Calculated properties

When Ti_i^× in titanium(III) sulfide in P-31c, #163 (40-atom supercell, Ti-rich conditions) is calculated with PET-MAD-S 1.6 (machine-learned potential), the ΔEf is -1.5 eV.
When V_Ti^× (5-fold site) in Ti5P3 in P63/mcm, #193 (32-atom supercell, P-rich conditions) is calculated with HSE06 (remark: doubtful: it includes the strain energy of another functional's geometry), the ΔEf is 0.2 eV.
When a neutral Au interstitial in RbAuI4O12 in P1 (36-atom cell, from the pure elements) is calculated with r2SCAN, the ΔEf is 1.2 eV.
We ran r²SCAN+D3(BJ)-ATM on v_V^× (15-fold site) in V3C in Pmmn, #59 (32-atom supercell, C-rich conditions) (remark: doubtful: it includes the strain energy of another functional's geometry) and found that its ΔEf is 3.3 eV.
We ran PBEsol on In_As^× (site 2 of 5) in ordered In0.25Al0.75As in P-4m2, #115 (32-atom host supercell, chemical potentials taken from the elemental phases) and found that its ΔEf is 2.5 eV.
When a neutral C interstitial in Ti4SbN2S in P-6m2 (32-atom cell, from the pure elements) is calculated with HSE06 (remark: doubtful: it includes the strain energy of another functional's geometry), the ΔEf is 3.5 eV.
We ran MACE-MPA-0 (machine-learned potential) on V_Au^× (site 2 of 3) in Sn5InAu3Ni3 in P3m1, #156 (36-atom host supercell, chemical potentials taken from the elemental phases) and found that its ΔEf is 1.2 eV.
When V_Tl^× in HfCuTlSe3 in Cmcm, #63 (36-atom host supercell, chemical potentials taken from the elemental phases) is calculated with r2SCAN, the ΔEf is 1.0 eV.
We ran PET-OMat-S (machine-learned potential) on Pd_Sc^× in In2Pd2Sc in P-3m1, #164 (30-atom host supercell, chemical potentials taken from the elemental phases) and found that its ΔEf is 1.4 eV.
We ran r²SCAN+rVV10 on v_W^× (8-fold site) in MnW3V4 in P4/mmm, #123 (32-atom host supercell, chemical potentials taken from the elemental phases) and found that its ΔEf is 4.0 eV.
We ran HSE06 on As_P^× in ordered GaP0.5As0.25Sb0.25 in P-4m2, #115 (32-atom host supercell, chemical potentials taken from the elemental phases) (remark: doubtful: it includes the strain energy of another functional's geometry) and found that its ΔEf is 0.0 eV.
We ran vdW-DF2 on V_Na^× (site 2 of 2) in InBiNa2Se4 in P2/m, #10 (32-atom host supercell, chemical potentials taken from the elemental phases) (remark: doubtful: it includes the strain energy of another functional's geometry) and found that its ΔEf is 2.6 eV.
When V_Ru^× in NiRuY2 in Fm-3m, #225 (32-atom host supercell, chemical potentials taken from the elemental phases) is calculated with BLYP (remark: doubtful: it includes the strain energy of another functional's geometry), the ΔEf is 0.9 eV.
We ran PBEsol on V_Ag^× in Sn2AgGeAs4 in I-42m, #121 (32-atom host supercell, chemical potentials taken from the elemental phases) and found that its ΔEf is -0.2 eV.
We ran PBEsol on V_Ga^× in ordered Ga0.25Al0.75P0.5As0.5 in R3m, #160 (32-atom host supercell, chemical potentials taken from the elemental phases) (remark: doubtful) and found that its ΔEf is 4.3 eV.
We ran MACE-MPA-0 (machine-learned potential) on a neutral vanadium self-interstitial in VInMgCl6 in P312, #149 (27-atom host supercell, chemical potentials taken from the elemental phases) (remark: doubtful: it relaxed to a cell whose proportions differ from the given one's by over 8%) and found that its ΔEf is -0.3 eV.